Calculated properties

Formula	Case	Method	Remark	net growth per cycle (GPC) of Hf at 100 °C [atoms/nm²]	net growth per cycle (GPC) of Si at 100 °C [atoms/nm²]	net growth per cycle (GPC) of Hf at 200 °C [atoms/nm²]	net growth per cycle (GPC) of Si at 200 °C [atoms/nm²]	net growth per cycle (GPC) of Hf at 300 °C [atoms/nm²]	net growth per cycle (GPC) of Si at 300 °C [atoms/nm²]
thermal ALD of HfSi on Si-terminated HfSi(210) (axes b < c < a) from HfCpCl3, then SiH3Cl	doses: 10 Pa for 2 s then 100 Pa for 10 s, with 5 s purges	a mean-field microkinetic model on RPBE//rev-vdW-DF2 (worse than guessing on published processes)	this model missed its lab check; the model has no sink for the precursor's carbon, so any that stays limits growth; no growth of HfSi; that may be false, as this functional puts deposition too far uphill	0.00	0.00	0.00	0.00	0.00	0.00